Calculations on diffusion of the interstitial N along the (114)[1-10] symmetric tilt grain boundary in C11b MoSi2 with DFT (PBEsol) (remark: not checked against measurements) yield a migration activation energy Ea,m parallel to [1-10] of 1.38 eV, a migration activation energy Ea,m parallel to [22-1] of 1.38 eV, a lowest activation energy for migration along the boundary minus that in the bulk of 0.44 eV and a migration barrier in the easiest direction minus the bulk's, plus the segregation energy of -1.80 eV. Calculations on vacancy-assisted manganese migration in niobium diboride in P6/mmm (on Nb's site, paired with a vacancy of Nb) with PBEsol on r²SCAN geometries (remark: not checked against measurements; an upper bound; activation energies built on it missed their lab check) yield an Em in the (001) plane of 5.34 eV, an upper-bound activation energy for migration in three dimensions of 7.32 eV and an energy of the highest solute–vacancy exchange transition state above the lowest-energy solute–vacancy pair of 2.15 eV. With optB86b-vdW on r²SCAN geometries, we obtain for Pd migration by the interstitial mechanism in TaSi2 in P6222 (remark: not checked against measurements) an energy barrier for migration parallel to [100] of 1.41 eV, an Em (3D) of 1.68 eV and a formation energy of the highest transition state for Pd migration, referenced to bulk Pd of 4.32 eV. Calculations on Re migration by the vacancy mechanism in TaB2 in P6/mmm (on Ta's site, paired with a vacancy of Ta) with optB86b-vdW on r²SCAN geometries (remark: not checked against measurements; activation energies built on it missed their lab check) yield an Em in the (001) plane of 4.89 eV, an upper-bound activation energy for migration in three dimensions of 7.64 eV and an energy of the highest solute–vacancy exchange transition state above the lowest-energy solute–vacancy pair of 3.85 eV. With optB86b-vdW on r²SCAN geometries, we obtain for vacancy-assisted potassium migration in zirconium monocarbide in Fm-3m (on Zr's site, paired with a vacancy of Zr) (remark: not checked against measurements; a lower path may be missing; activation energies built on it missed their lab check) an Em (3D) of 4.54 eV and an energy of the highest solute–vacancy exchange transition state above the lowest-energy solute–vacancy pair of 4.45 eV. With r2SCAN meta-GGA, we obtain for vacancy-assisted diffusion of substitutional gold on niobium sites in niobium metal (path: the lowest for long-range travel) (remark: an unconfirmed saddle) an E_mig of 1.05 eV. With HSE06 hybrid DFT, we obtain for Cl migration by the interstitial mechanism in alpha-quartz GeO2 in P3121 (path: the lowest for long-range travel along one line, charge -1) (remark: not checked against measurements) an E_mig of 0.13 eV. With RPBE on r²SCAN geometries, we obtain for Rh migration by the interstitial mechanism in ZrSi2 in Cmcm (axes c < a < b) (remark: not checked against measurements) an energy barrier for migration parallel to [100] of 2.92 eV, an Em in the (010) plane of 2.94 eV, an upper-bound activation energy for migration in three dimensions of 5.27 eV and a formation energy of the highest transition state for Rh migration, referenced to bulk Rh of 1.75 eV. With DFT (PBEsol), we obtain for Cu migration by the interstitial mechanism in cubic Sc2O3 in Ia-3 (path: the lowest for long-range travel, charge +2) (remark: not checked against measurements) an E_mig of 0.68 eV. Calculations on vacancy-assisted germanium migration in tantalum mononitride in P-62m (on Ta's site, paired with a vacancy of Ta) with optB86b-vdW on r²SCAN geometries (remark: not checked against measurements; a structure wasn't relaxed in its final electronic state; activation energies built on it missed their lab check) yield an energy barrier for migration parallel to [001] of 4.08 eV, an upper estimate of the hopping barrier for two-dimensional migration within the (001) plane of 5.13 eV, an upper-bound activation energy for migration in three dimensions of 5.49 eV and an energy of the highest solute–vacancy exchange transition state above the lowest-energy solute–vacancy pair of 0.92 eV. With DFT (PBEsol), we obtain for boundary diffusion of the substitutional-Ru/Ni-site-vacancy pair along the Σ3 (111) symmetric tilt boundary with [1-10] tilt axis in CsCl-type NiAl (remark: not checked against measurements; a lower path may exist) a migration activation energy Ea,m parallel to [1-10] of 3.06 eV, a migration activation energy Ea,m parallel to [11-2] of 3.06 eV, a lowest activation energy for migration along the boundary minus that in the bulk of -0.33 eV and a migration barrier in the easiest direction minus the bulk's, plus the segregation energy of -0.64 eV. With optB86b-vdW on r²SCAN geometries, we obtain for vacancy-assisted silicon migration in Ni2Al3 in P-3m1 (on Al's site, paired with a vacancy of Al) (remark: not checked against measurements; activation energies built on it missed their lab check) an Em in the (001) plane of 0.98 eV, an upper-bound activation energy for migration in three dimensions of 1.08 eV and an energy of the highest solute–vacancy exchange transition state above the lowest-energy solute–vacancy pair of 0.94 eV.